Simulation summary

Compound  Case  Method  Remark  Result
As vacancy near the HfO₂/In-terminated InAs(001) interface  distance into InAs from interface 1 of 5.0 Å, interface 1 being the upper (001) face of InAs with cation termination, against HfO₂, neighbours 4 In  HSE06  one site in one model; one charge is only metastable; the defect moves or rebonds away from this site; not converged with the cell's size; this method missed its lab check; includes rebonding  vertical charge transition level above the InAs VBM (charge -2 → -3) 1.38 eV; reorganisation energy released in charge state -3 after vertical charge transition from -2 0.31 eV; vertical charge transition level above the InAs VBM (charge -3 → -2) 0.55 eV; reorganisation energy released in charge state -2 after vertical charge transition from -3 0.53 eV; mass-weighted distortion ΔQ (-2/-3) 20.9 amu^½ Å
As vacancy near the Al₂O₃/In-terminated InAs(001) interface  distance into InAs from interface 1 of 2.0 Å, interface 1 being the upper (001) face of InAs with cation termination, against Al₂O₃, neighbours 4 In  HSE06  one site in one model; one charge is only metastable; includes a wider rearrangement of the stack; the defect moves or rebonds away from this site; this method missed its lab check; includes rebonding  vertical charge transition level above the InAs VBM (charge -2 → -1) 0.81 eV; reorganisation energy released in charge state -1 after vertical charge transition from -2 1.06 eV; mass-weighted distortion ΔQ (-1/-2) 36.4 amu^½ Å